{"compound": "tantalum disilicide", "space_group": "#180", "system": "vacancy-mediated nickel diffusion, on Ta's site, paired with a vacancy of Ta", "method": "optB86b-vdW on r²SCAN geometries", "remark": "not checked against measurements; an upper bound; activation energies built on it missed their lab check", "migration barrier (along [001]) [eV]": 4.97, "upper bound on the migration barrier (in all three dimensions) [eV]": 5.24, "top of the highest hop in which the guest moves (above the lowest guest-vacancy pair) [eV]": 3.08}